r2SCAN+rVV10 gives RbC8Te [C2/m] a shear modulus of 48 GPa and a Young's modulus of 117 GPa. r²SCAN gives the Fe-Co-Pd compound Fe5Co2Pd5 [P4/mmm] a shear modulus of 72 GPa and a Young's modulus of 191 GPa. r²SCAN predicts that CuLiP2N4 [Pc] has a shear modulus of 113 GPa and a Young's modulus of 279 GPa. r²SCAN gives Co15AuGa16 [Fm-3m] a shear modulus of 77 GPa and a Young's modulus of 203 GPa. r2SCAN+rVV10 gives K2Ti2O5 (potassium dititanate) [C2/m] a shear modulus of 35 GPa and a Young's modulus of 89 GPa. r2SCAN+rVV10 predicts that Be3MgPo2Te2 [P-4m2] has a shear modulus of 27 GPa and a Young's modulus of 68 GPa. r²SCAN gives the Na-Mg-Rh-Bi compound Na4Mg4RhBi3 [C2/m] a shear modulus of 15 GPa and a Young's modulus of 38 GPa. r²SCAN gives Al23Ge6MoO48 [Pm] a shear modulus of 106 GPa and a Young's modulus of 268 GPa. r²SCAN gives D88 Zr5Si3 a shear modulus of 89 GPa and a Young's modulus of 218 GPa. As measured, it has a Young's modulus of 220 GPa. r²SCAN predicts that the Mg-Ag compound Mg5Ag9 [P4/mmm] has a shear modulus of 20 GPa and a Young's modulus of 55 GPa. GGA-PBEsol gives L12 Co3Ti [Pm-3m] a shear modulus of 114 GPa and a Young's modulus of 294 GPa. GGA-PBEsol gives the Zr-Rh-Bi compound ZrRh2Bi [I4/mmm] a shear modulus of 47 GPa and a Young's modulus of 128 GPa. r²SCAN gives Sr3PdO4 (strontium palladium oxide) [Pmm2] a shear modulus of 55 GPa and a Young's modulus of 140 GPa. r²SCAN predicts that KSr2Ni2Ir4Ge2Si2As2 [I4/mmm] has a shear modulus of 46 GPa and a Young's modulus of 114 GPa. r²SCAN gives Hf3TaNi4InSn3 [P-4m2] a shear modulus of 85 GPa and a Young's modulus of 214 GPa. r²SCAN gives Na2LiAlH6 (sodium lithium aluminum hydride) [P21/c] a shear modulus of 29 GPa and a Young's modulus of 69 GPa.